Simulation summary

Q: What does r²SCAN give for Ru5Mo [Cmmm] ((001) plane strained biaxially by +2%, remaining dimensions unchanged)?
A: The mean nearest-neighbour distance is 2.702 Å, the minimum first-shell distance around Ru is 2.692 Å and the maximum first-shell bond length around ruthenium is 2.784 Å.

Q: What does r²SCAN give for CaLa3Ni2Si2 [P1] (on the lattice of CaLa3Pt2Si2)?
A: The mean nearest-neighbour distance is 2.617 Å and the avg. NN distance at the Ni site (2 neighbors) is 2.361 Å.

Q: What does r²SCAN give for Mg3Hg2Se5 [R3m] (on the lattice of Cd3Hg2Se5)?
A: The mean nearest-neighbour distance is 2.652 Å and the avg. NN distance at the Mg site (4 neighbors) is 2.642 Å.

Task: estimate the r²SCAN result for Rh3Ta [P63/mmc] (at the lattice parameters of TaCo3).
Answer: mean nearest-neighbour distance 2.528 Å and avg. NN distance at the Rh site (12 neighbors) 2.543 Å

Task: estimate the r²SCAN result for Ni3PdZr2HfSb4 [Pm] (at the lattice parameters of HfZr2PdNi3As4).
Answer: mean nearest-neighbour distance 2.486 Å and average first-shell bond length around the Sb site 2.645 Å

Task: estimate the r²SCAN result for Rh3V [Pm-3m] ((111) plane strained biaxially by +2.4%, remaining dimensions unchanged).
Answer: mean nearest-neighbour distance 2.694 Å, minimum first-shell distance around V 2.694 Å and maximum first-shell bond length around vanadium 2.736 Å

Q: What does HSE06 give for TiZr2SrBa2O9 [P-3m1] (at the lattice parameters of Ba2SrZr2PbO9)?
A: The mean nearest-neighbour distance is 2.243 Å and the avg. NN distance at the Ti site (6 neighbors) is 2.027 Å.

Q: What does r²SCAN give for A15 SnV3 ((111) plane strained biaxially by -1.5%, remaining dimensions unchanged)?
A: The mean nearest-neighbour distance is 2.515 Å, the minimum first-shell distance around V is 2.443 Å and the maximum first-shell bond length around vanadium is 3.028 Å.

Q: What does r²SCAN give for Sn2NiCu4Ag [Pm] ((010) plane strained biaxially by +2%, remaining dimensions unchanged)?
A: The mean nearest-neighbour distance is 2.616 Å, the minimum first-shell distance around Ag is 2.655 Å and the maximum first-shell bond length around silver is 2.978 Å.

Q: What does rVV10 give for CBrN [Pmmn] (on the lattice of CClN)?
A: The mean nearest-neighbour distance is 1.378 Å and the average first-shell bond length around the Br site is 1.800 Å.

Task: estimate the r²SCAN result for NiBaS3 [P63/mmc] (at the lattice parameters of BaPdS3).
Answer: mean nearest-neighbour distance 2.513 Å and avg. NN distance at the Ni site (6 neighbors) 2.305 Å

Task: estimate the r²SCAN result for hexagonal WSi2 (uniaxial strain ∥ [1-100]: +1.6%, transverse dimensions constant).
Answer: mean nearest-neighbour distance 2.566 Å, minimum first-shell distance around W 2.579 Å and maximum first-shell bond length around tungsten 2.716 Å

Q: What does HSE06 give for Cu2BaO2 [I41/amd] (uniaxial strain ∥ [001]: +3%, transverse dimensions constant)?
A: The mean nearest-neighbour distance is 2.026 Å, the minimum first-shell distance around Cu is 1.852 Å and the maximum first-shell bond length around copper is 1.852 Å.

Task: estimate the r²SCAN+D3(BJ) result for Nb2PtS4Se2 [C2/m] ((010) plane strained biaxially by +2.4%, remaining dimensions unchanged).
Answer: mean nearest-neighbour distance 2.435 Å, minimum first-shell distance around S 2.334 Å and maximum first-shell bond length around sulfur 2.635 Å

Q: What does r²SCAN give for Ni2Ba3O5 [Cmmm] (at the lattice parameters of Sr3Ni2O5)?
A: The mean nearest-neighbour distance is 2.083 Å and the average first-shell bond length around the Ba site is 2.577 Å.

Task: estimate the r²SCAN result for Ni3Fe2Co2 [Cm] (at the lattice parameters of Co2Pd2Ni3).
Answer: mean nearest-neighbour distance 2.521 Å and avg. NN distance at the Fe site (12 neighbors) 2.575 Å

Q: What does r²SCAN give for Ga3BP2Sb2 [Cm] (+3% [100]/[010] shear strain)?
A: The mean nearest-neighbour distance is 2.284 Å, the minimum first-shell distance around Ga is 2.341 Å and the maximum first-shell bond length around gallium is 2.658 Å.

Q: What does PBEsol give for Mn2BaGe2 [I4/mmm] ((001) plane strained biaxially by +2%, remaining dimensions unchanged)?
A: The mean nearest-neighbour distance is 2.618 Å, the minimum first-shell distance around Ge is 2.412 Å and the maximum first-shell bond length around germanium is 2.412 Å.

Task: estimate the rev-vdW-DF2 result for MnRhCl6 [C2] (spins up-up-down).
Answer: mean nearest-neighbour distance 2.322 Å

Task: estimate the PBEsol result for ZnPt2Co [P4mm] (at the lattice parameters of CoNi2Zn).
Answer: mean nearest-neighbour distance 2.397 Å and avg. NN distance at the Pt site (12 neighbors) 2.552 Å

Task: estimate the rVV10 result for C5H10F6N2O4Se2 [P21/c] (at the lattice parameters of C5H10F6N2O4S2).
Answer: mean nearest-neighbour distance 1.298 Å and avg. NN distance at the Se site (3 neighbors) 1.702 Å

Task: estimate the r²SCAN result for MoLiPO [Pmma] (at the lattice parameters of LiMnPO).
Answer: mean nearest-neighbour distance 2.015 Å and avg. NN distance at the Mo site (2 neighbors) 1.995 Å

Task: estimate the HSE06 result for CdCu2SiS2Se2 [C2] (+0.75% [100]/[010] shear strain).
Answer: mean nearest-neighbour distance 2.277 Å, minimum first-shell distance around Se 2.287 Å and maximum first-shell bond length around selenium 2.653 Å

Q: What does r²SCAN give for VMnLi4As3O12 [P1] (remark: doubtful: two programs disagree under PBEsol)?
A: The mean nearest-neighbour distance is 1.763 Å and the avg. NN distance at the As site (4 neighbors) is 1.692 Å.

Q: What does HSE06 give for SnPb2O4 [I4/mmm] (remark: doubtful: two programs disagree under PBEsol)?
A: The mean nearest-neighbour distance is 2.148 Å and the c is 12.75 Å.

Task: estimate the PBEsol result for Cr2TiNbN4 [P2/m] (spins 120° spiral).
Answer: mean nearest-neighbour distance 2.066 Å

Q: What does PBEsol give for HfCr4Zn3 [P4/mmm] (on the lattice of HfCr4Al3)?
A: The mean nearest-neighbour distance is 2.632 Å and the average first-shell bond length around the Zn site is 2.770 Å.

Task: estimate the HSE06 result for BiZnBaNa [F-43m] (at the lattice parameters of NaBaHgBi).
Answer: mean nearest-neighbour distance 3.532 Å and avg. NN distance at the Zn site (8 neighbors) 3.532 Å

Task: estimate the r²SCAN result for Al4Pt2NiRh [Imm2] (uniaxial strain ∥ [010]: -2.4%, transverse dimensions constant).
Answer: mean nearest-neighbour distance 2.548 Å, minimum first-shell distance around Al 2.514 Å and maximum first-shell bond length around aluminum 3.157 Å

Q: What does PBEsol give for BiNiF5 [C2/c] (90° spin-spiral state)?
A: The mean nearest-neighbour distance is 2.015 Å.

Q: What does r²SCAN give for GaNaCl3Br [Cm] (uniaxial strain ∥ [010]: -3.6%, transverse dimensions constant)?
A: The mean nearest-neighbour distance is 2.317 Å, the minimum first-shell distance around Br is 2.327 Å and the maximum first-shell bond length around bromine is 2.327 Å.

Q: What does PBEsol give for IrFeZr2 [P4/mmm] (120° spin-spiral state)?
A: The mean nearest-neighbour distance is 2.784 Å.